DFT results

DFT-HSE06 run on HfNi₄Si₂ (hafnium nickel silicide) (#136), silicon-site tin (SnSi), 1 in 8 finished: average DOS within approximately ±0.4 eV of the Fermi level = 0.499 states/eV per atom
r2SCAN+SOC run on Heusler GaRu₂V, neutral gallium on the vanadium site (Ga_V), 32-atom cell finished: average DOS within approximately ±0.4 eV of the Fermi level = 0.321 states/eV per atom